With hybrid DFT (HSE06), we obtain for the (110) surface plane of IrRhZnGa (space group F4̄3m) (6.3 Å film) (remark: doubtful: it includes the strain energy of another functional's geometry) a surface energy of 1.97 J/m2. With hybrid DFT (HSE06), we obtain for the (100) surface plane of WPt₄Cu₃ (space group I4/mmm) (3.9 Å film) (remark: doubtful: it includes the strain energy of another functional's geometry) a surface energy of 1.99 J/m2. With r²SCAN+rVV10, we obtain for the (001) surface plane of Mn₃P (space group Cmcm) (6.9 Å film) (remark: not the ground state; doubtful: it includes the strain energy of another functional's geometry) a surface energy of 1.50 J/m2. With r²SCAN+rVV10+SOC, we obtain for the (110) surface plane of BaCd₂ (space group Imma) (4.4 Å film) a surface energy of 0.70 J/m2. With hybrid DFT (HSE06), we obtain for the (001) surface plane of LiGaSi₂O₆ (space group C2/c) (7.4 Å film) a surface energy of 1.43 J/m2. Calculations on the (0001) surface plane of Ta₃Mo₄ (space group R3̄m) (13.0 Å film) with DFT (PBEsol) yield a surface energy of 3.75 J/m2. With r²SCAN+SOC, we obtain for the (001) surface plane of Ta₂MoGe₂Si₄ (space group C2) (19.8 Å film) (remark: doubtful: it includes the strain energy of another functional's geometry) a surface energy of 1.97 J/m2. Calculations on the (001) surface plane of Ti₂MoC₃ (space group Pnma) (13.7 Å film) with DFT (PBEsol) yield a surface energy of 3.49 J/m2. With BEEF-vdW, we obtain for the (112̄0) surface plane of La₂PTe (space group R3m) (4.2 Å film) (remark: doubtful: it includes the strain energy of another functional's geometry) a surface energy of 0.84 J/m2. With CHGNet 0.3.0 (machine-learned potential), we obtain for the (100) surface plane of URh₂Ge₂ (space group P4/nmm) (8.3 Å film) (remark: not the ground state) a surface energy of 0.84 J/m2. Calculations on the (11-20) surface of Sr3NBi (space group P63/mmc) (7.2 Å film) with DFT (r2SCAN) yield a surface energy of 0.69 J/m2. With r²SCAN+rVV10, we obtain for the (11-20) surface of BeCdSSe (space group P3m1) (17.1 Å film) (remark: doubtful: it includes the strain energy of another functional's geometry) a surface energy of 0.07 J/m2. Calculations on the (001) surface plane of NbVSi (space group Pnma) (11.8 Å film) with N12 (remark: doubtful: it includes the strain energy of another functional's geometry) yield a surface energy of 3.20 J/m2. With PET-OMAD-S (machine-learned potential), we obtain for the (001) surface plane of Au₈Zn₂Sn (space group C2/m) (12.8 Å film) a surface energy of 1.10 J/m2. With r²SCAN+rVV10, we obtain for the (11-20) surface of K4MgCdSn2 (space group P-6m2) (5.2 Å film) (remark: doubtful: it includes the strain energy of another functional's geometry) a surface energy of 0.32 J/m2. Calculations on the (112̄0) surface plane of CsTmS₂ (space group R3̄m) (4.0 Å film) with SevenNet-0 (machine-learned potential) yield a surface energy of 0.37 J/m2.